With PBE0-D3(BJ), we obtain for the gas-phase reaction PbCl → Pb + Cl (remark: spin-orbit coupling is treated only roughly) a Pb-Cl distance to the leaving ligand in the reactant of 2.460 Å, a total Wiberg-Mayer bond order to the leaving ligand of 0.98, a relaxed force constant of the bond that breaks of 173 N/m, a Bader charge on the leaving ligand in the reactant of -0.60 e and an electronic dissociation energy to unrelaxed fragments of 371 kJ/mol.